DFT results

| Formula | Space group | System | Theory | Calculated band gap [eV] | experiment |
|---|---|---|---|---|---|
| BeTe (beryllium telluride) | F-43m | +2.25% biaxial strain parallel to (001), zero out-of-plane strain | PBEsol | 1.77 | unstrained BeTe (F-43m): band gap 2.8 eV (indirect) |